DFT results

1. reduced-density amorphous InGaZnO<sub>4</sub> (ρ = 5.24 g cm⁻³), O atom (bonded to 2 Ga and 1 Zn; 3.32 Å from the defect) at interstitial H (charge -1; as H on metal; nearest metals Zn at 1.8 Å, In at 1.9 Å, In at 2.8 Å, Ga at 2.8 Å and In at 3.1 Å): HSE06 on r2SCAN geometries (remark: such values missed their lab check; a learned potential made the glass; usually not the lowest form at this charge) ¹⁷O quadrupole coupling constant (C_Q) 5.28 MHz